compound  symmetry  method  result
Ca-Pt-Cu-In compound Ca2Pt5Cu2In  P4/mbm, tetragonal  r2SCAN  ε2 at 0.5 eV excluding the intraband (Drude) term 90; ε2 at 0.75 eV excluding the intraband (Drude) term 58; ε2 at 1 eV excluding the intraband (Drude) term 31; ε2 at 1.25 eV excluding the intraband (Drude) term 27; ε2 at 1.5 eV excluding the intraband (Drude) term 25; ε2 at 2 eV excluding the intraband (Drude) term 19
Ni12SiB5  Immm, orthorhombic  r2SCAN  ε2 at 0.5 eV excluding the intraband (Drude) term 122; ε2 at 0.75 eV excluding the intraband (Drude) term 77; ε2 at 1 eV excluding the intraband (Drude) term 45; ε2 at 1.25 eV excluding the intraband (Drude) term 32; ε2 at 1.5 eV excluding the intraband (Drude) term 26; ε2 at 2 eV excluding the intraband (Drude) term 20
CaLaNi4Ge2 (calcium lanthanum nickel germanide)  P-6m2, hexagonal  r2SCAN  ε2 at 0.5 eV excluding the intraband (Drude) term 32; ε2 at 0.75 eV excluding the intraband (Drude) term 27; ε2 at 1 eV excluding the intraband (Drude) term 20; ε2 at 1.25 eV excluding the intraband (Drude) term 16; ε2 at 1.5 eV excluding the intraband (Drude) term 13; ε2 at 2 eV excluding the intraband (Drude) term 10
Th-Co compound Th7Co3  P63mc, hexagonal  r2SCAN  ε2 at 0.5 eV excluding the intraband (Drude) term 176; ε2 at 0.75 eV excluding the intraband (Drude) term 112; ε2 at 1 eV excluding the intraband (Drude) term 77; ε2 at 1.25 eV excluding the intraband (Drude) term 58; ε2 at 1.5 eV excluding the intraband (Drude) term 46; ε2 at 2 eV excluding the intraband (Drude) term 28
Sc-Cu-Zn compound Sc2CuZn16  R3m, rhombohedral  r2SCAN  ε2 at 3 eV excluding the intraband (Drude) term 25; ε2 at 5 eV excluding the intraband (Drude) term 5.5
Mo2NiB2  P4/mbm  r2SCAN  ε2 at 3 eV excluding the intraband (Drude) term 22; ε2 at 5 eV excluding the intraband (Drude) term 13
Ba-Ag compound BaAg5  F-43m, cubic  r2SCAN  ε2 at 3 eV excluding the intraband (Drude) term 5.6; ε2 at 5 eV excluding the intraband (Drude) term 4.5
Zr2NiPdAg2In2  P-4m2, tetragonal  r2SCAN  ε2 at 3 eV excluding the intraband (Drude) term 13; ε2 at 5 eV excluding the intraband (Drude) term 11